DFT results

HfN3Zr2 [I4/mmm] was studied in SevenNet-l3i5 (machine-learned potential), where its Voigt–Reuss–Hill shear modulus equals 122.7 GPa, its E_VRH equals 315.8 GPa, its C11 equals 408.8 GPa, its C12 equals 216.6 GPa, its C13 equals 132.8 GPa and its C33 equals 445.4 GPa. Within DFT-LDA, Cd4TeSe3 [P-43m] is found to have a Voigt–Reuss–Hill shear modulus of 15.48 GPa, an E_VRH of 42.42 GPa, a mixing energy relative to CdTe and CdSe in the F-43m structure of 11.07 meV atom⁻¹, a polycrystalline Poisson's ratio ν (Hill average) of 0.370, a polycrystalline longitudinal sound velocity of 3.571 km/s and a vt (polycrystal) of 1.622 km/s. Within EAM (force field), Co2CuNi2Pd3 [Pmm2] is found to have a Voigt–Reuss–Hill shear modulus of 49.53 GPa, an E_VRH of 134.3 GPa, a frequency of the highest optical mode at Γ in the computed cell of 269.4 cm⁻¹, a mixing energy relative to CoNiCu2 and CoNiPd2 in the Pmm2 structure of -3.759 meV atom⁻¹, a polycrystalline Poisson's ratio ν (Hill average) of 0.356 and a polycrystalline longitudinal sound velocity of 4.693 km/s. Cd2V2O7 [C2/m] was studied in DFT (PBE), where its Voigt–Reuss–Hill shear modulus equals 26.32 GPa, its E_VRH equals 71.34 GPa, its polycrystalline Poisson's ratio ν (Hill average) equals 0.355, its polycrystalline longitudinal sound velocity equals 5.090 km/s, its vt (polycrystal) equals 2.412 km/s and its θD^el equals 330.3 K. Within PET-MAD-S 1.6 (machine-learned potential), In5GaAs2PSb3 [Pm] is found to have a Voigt–Reuss–Hill shear modulus of 24.41 GPa, an E_VRH of 63.12 GPa, a frequency of the highest optical mode at Γ in the computed cell of 295.3 cm⁻¹ and a mixing energy relative to In5GaAs3Sb3 and In5GaP3Sb3 in the Pm structure of -2.064 meV atom⁻¹. C2HfIn [P2/m] was studied in PET-OMAD-S (machine-learned potential), where its Voigt–Reuss–Hill shear modulus equals 86.98 GPa, its E_VRH equals 225.3 GPa and its frequency of the highest optical mode at Γ in the computed cell equals 616.0 cm⁻¹. Cd3Cl4HgS8Sb4 [Pm] was studied in PET-OMat-S+D3(BJ) (machine-learned potential), where its Voigt–Reuss–Hill shear modulus equals 11.04 GPa, its E_VRH equals 30.45 GPa, its frequency of the highest optical mode at Γ in the computed cell equals 327.8 cm⁻¹, its mixing energy relative to CdSbS2Cl and HgSbS2Cl in the Pnma structure equals 1.762 meV atom⁻¹, its polycrystalline Poisson's ratio ν (Hill average) equals 0.379 and its polycrystalline longitudinal sound velocity equals 3.333 km/s. Within DFT (PBEsol), MgZn3O4 [P-43m] is found to have a Voigt–Reuss–Hill shear modulus of 40.93 GPa, an E_VRH of 111.8 GPa and a mixing energy relative to ZnO and MgO in the F-43m structure of -9.119 meV atom⁻¹.